Computed values

| crystal | space group | case | functional | remark | result |
|---|---|---|---|---|---|
| C₁₆H₄Cl₄N₄ | P1̄, no. 2 | under 1.5 GPa | rVV10 | - | lattice constant a 5.607 Å; lattice constant b 6.126 Å; lattice constant c 9.822 Å; density 2.038 g/cm³; mean distance to the nearest neighbour 1.327 Å |
| Cs₂AuIrCl₆ | Fm3̄m, no. 225 | - | SevenNet-l3i5 (machine-learned potential) | - | elastic constant C11 7.84 GPa; elastic constant C12 36.55 GPa; elastic constant C44 8.40 GPa |
| CaNi₃O₄ | Pm3̄n, no. 223 | - | OFR2 | - | volume 9.8 Å³/atom |
| Pd₂Ni | I4/mmm, no. 139 | FM spin arrangement | DFT-PBEsol | - | volume 13.3 Å³/atom |
| Y₃Ni₂MnAl₃ | P6̄2m, no. 189 | 120° spin spiral | WC | doubtful | energy relative to the parallel start -19.22 meV per Mn atom |
| Cr₂S₃Se | P3m1, no. 156 | - | PET-OMat-S+D3(BJ) (machine-learned potential) | - | formation energy -0.73 eV/atom |
| Ca₃TaO₆ | C2/m, no. 12 | biaxial ε∥ = +1.5%, (100) plane | DFT-r2SCAN | - | volume 13.9 Å³/atom |
| WFeIr₆ | P4/mmm, no. 123 | - | DFT (LDA) | - | magnetic moment 0.00 μB/atom |